Calculated properties

| Compound | Symmetry | Method | Mean first-shell distance at the Cd site [angstrom] |
|---|---|---|---|
| monoclinic Cd₃N₂ | C2/m, No. 12 | r²SCAN | 2.429 |